r²SCAN+rVV10 predicts that cubic LaCrF₆ (space group Fm-3m, cubic) has a maximum site-projected spin moment of 2.543 μ_B.
SCAN0 predicts that 2H-vanadium diselenide has a maximum site-projected spin moment of 1.368 μ_B.